Calculated properties

HfMoN2(11-20) (P-6m2), film thickness 4.4 Å | revPBE | mean density of states in a window of roughly ±0.2 eV centred on E_F: 0.670 states/eV per atom
hexagonal close-packed Re(11-20), film thickness 5.5 Å | DFT (LDA) | mean density of states in a window of roughly ±0.2 eV centred on E_F: 1.003 states/eV per atom
osbornite (TiN) | DFT (r2SCAN) | mean density of states in a window of roughly ±0.2 eV centred on E_F: 0.399 states/eV per atom | Fermi velocity averaged over the Fermi surface: 7.429 10⁵ m/s
1T-TaS2 (P-3m1) | SCAN | mean density of states in a window of roughly ±0.2 eV centred on E_F: 0.507 states/eV per atom | Fermi velocity averaged over the Fermi surface: 5.296 10⁵ m/s